Ti3Mo (Immm) by r2SCAN -> density 5.98 g/cm³, energy above competing phases 12 meV/atom, cohesive energy 4.97 eV/atom, states at Fermi level 1.21 per eV per atom
CeFe4As12 (Im-3) by r2SCAN -> largest atomic moment 0.68 μB, magnetisation 0.00 T, size of the spin polarisation at Fermi level 100 %